Calculated properties

r2SCAN+rVV10 gives the band of the O-H stretch of hydrogen-bonded OH bonded to Si (the lower in wavenumber of 2 such; one mode per cell) at the reacting site after the step O-SiMe3* + ZrCp(NMe2)3 → O-Zr(C5H5)(NMe2)2* + SiMe3(NMe2) (earlier: SiMe3(NMe2) binds at O-H and loses NMe2 as HNMe2) on α-cristobalite SiO2(101) with a single-silanol density of 4.9 nm⁻² (cell area 1.6 nm²) (remark: the product may have lower forms) an average bond length for the stretching mode of 1.024 Å, a Cartesian IFC between the bonded atoms in the bond direction of 24.9 eV/Å² and a hydrogen-bonding distance r(H···N) of 1.65 Å.